Simulation summary

| Crystal | Symmetry | Case | Functional | Remark | Result |
|---|---|---|---|---|---|
| 4H-SiC | P63mc | Ge on Si's site next to a vacancy of Si, on the hexagonal site of Si and the hexagonal site of Si, net spin 2 μB at charge 0 and 3 μB at charge -1, in a metastable form at charge 0 | HISS | the same atoms are lower as another defect; may be a broken-symmetry spin state; the pair isn't bound at some charges; such values missed their lab check | lattice relaxation energy in charge state 0, starting from the relaxed structure of charge state -1 0.26 eV; electron–phonon coupling strength (Huang–Rhys factor) in charge state 0, from the geometry of charge state -1 3.8; effective harmonic phonon energy of the q = 0 potential energy curve in the 0/-1 configuration coordinate diagram 55 meV; lattice relaxation energy in charge state -1, starting from the relaxed structure of charge state 0 0.26 eV; electron–phonon coupling strength (Huang–Rhys factor) in charge state -1, from the geometry of charge state 0 3.8; effective harmonic phonon energy of the q = -1 potential energy curve in the 0/-1 configuration coordinate diagram 54 meV |
| corundum (aluminium oxide) | - | C<sub>Al</sub> defect, N↑ − N↓ equivalent to 2 μB at q = +3 and 1 μB at q = +2 | DD-r2SCAN | such values missed their lab check | lattice relaxation energy in charge state +3, starting from the relaxed structure of charge state +2 1.52 eV; electron–phonon coupling strength (Huang–Rhys factor) in charge state +3, from the geometry of charge state +2 23; effective harmonic phonon energy of the q = +3 potential energy curve in the +3/+2 configuration coordinate diagram 59 meV; lattice relaxation energy in charge state +2, starting from the relaxed structure of charge state +3 1.63 eV; electron–phonon coupling strength (Huang–Rhys factor) in charge state +2, from the geometry of charge state +3 23; effective harmonic phonon energy of the q = +2 potential energy curve in the +3/+2 configuration coordinate diagram 64 meV |